DFT results

crystal, system, theory, remark, result
reaction AlH3(N(CH3)3)* → AlH2(N(CH3)3)* + H* on Al-terminated Al3Ti(110) precovered with 3.6 N(CH3)2 per nm², 1.4 nm² cell, rev-vdW-DF2, "the layer rearranges into a higher form than its reference, and a lower one may exist", Al-H distance in the transition state (breaking bond) 2.20 Å; magnitude of the transition state's imaginary frequency (rigid slab) 489 cm-1; net Bader charge on the adsorbate in the transition state -1.17 e; zero-point correction to the forward barrier -0.05 eV
chlorine substituting for oxygen in amorphous indium zinc oxide with In:Zn = 1:5, "at an O site originally bonded to In at 2.04 Å, In at 2.08 Å, In at 2.13 Å", HSE06, "a learned potential made the glass; not checked against measurements; one site in one model; the ion has left its site, so it's more like an interstitial near a neutral vacancy", transition level below conduction band (+1/-1) -0.46 eV
Si dangling bond with two Si and one O back bonds near the Si(001)/SiO₂ interface, "1.2 Å into the Si from interface 1, total charge 0, reaction: Si-Cl + H2O → Si-OH + HCl", RPBE + transition-state theory with a kT/h prefactor, one path at one site in one model; an end point may not be fully relaxed; not checked against measurements, log10 of the zero-point-corrected forward rate per second (at 125 °C) -5.8; log10 of the zero-point-corrected forward rate per second (at 400 °C) 2.1
hexagonal lanthanum oxide, "substitutional Co on the La site, charge -2, spin 1, about C1 symmetry, nucleus: Co with 3 O at 1.91 to 2.29 Å and 2 La at 3.08 to 3.10 Å, part of the defect and with the most spin", HSE06, not checked against measurements, quadrupole coupling eQVzz/h of ⁵⁹Co 102 MHz; field-gradient asymmetry η 0.15
"Si(111), with one H on each top Si atom, then modified (added HF: 1.7 per nm²)", "recoil ejection of Si(SiH)F2 from the surface, kick along the outward normal to the group Si(SiH)F2 as a whole, which has 3 Si-Si bonds to the surface and whose Si lies 2.98 Å below the highest atom, 1.15 nm² cell at 0 K, one trajectory after a recoil of 24.88 eV", r2SCAN molecular dynamics, -, magnetic moment within the Si(SiH)F2's atomic spheres (at 7.59 fs) 0.00 μB; magnetic moment within the Si(SiH)F2's atomic spheres (at 15.17 fs) 0.00 μB; magnetic moment within the Si(SiH)F2's atomic spheres (at 22.83 fs) 0.00 μB; magnetic moment within the Si(SiH)F2's atomic spheres (at 30.54 fs) 0.00 μB; magnetic moment within the Si(SiH)F2's atomic spheres (at 39.55 fs) 0.50 μB; magnetic moment within the Si(SiH)F2's atomic spheres (at 48.66 fs) 0.43 μB
non-crystalline Ga-Zn oxide of metal composition Ga:Zn = 2:1, "O atom (neighbours Ga at 1.77 Å (which has 3 O), Ga at 1.93 Å (5 O), Ga at 2.08 Å (5 O); 2.64 Å from the defect) at an O vacancy (charge +1; the missing O was bonded to 2 Ga and 1 Zn; nearest metals Ga at 1.7 Å, Ga at 1.7 Å, Zn at 2.1 Å, Zn at 3.6 Å and Zn at 3.8 Å)", LAK on r2SCAN geometries, not checked against measurements; a learned potential made the glass; this form is never the stable one in HSE06, isotropic ¹⁷O hyperfine coupling -23.0 MHz; principal ¹⁷O hyperfine value (smallest in size) -9.5 MHz; principal ¹⁷O hyperfine value (middle in size) -10.1 MHz; principal ¹⁷O hyperfine value (largest in size) -49.5 MHz
O vacancy with 2 H atoms added near the interface between orthorhombic Hf₀.₅Zr₀.₅O₂(100) and amorphous SiO₂, 3.0 Å into the orthorhombic Hf0.5Zr0.5O2 from interface 1, r2SCAN, one site in one model; a nearby site is lower; a lower state of another sort isn't counted; not checked against measurements, passivation reaction energy (negative if exothermic) exchanging atoms with H2 molecules (Fermi level at mid-gap of orthorhombic Hf0.5Zr0.5O2) 0.14 eV
pristine Rh(111), "ordered monolayer of the amine C10H6F17N (R-NH2 → RNH2*, R = 1H,1H,2H,2H-perfluorodecyl), 2.3 molecules per nm², 1 per cell", r2SCAN+rVV10 on rev-vdW-DF2 geometries, this kind of calculation missed its lab check; such changes were mostly too negative, change in work function on coating -1.22 eV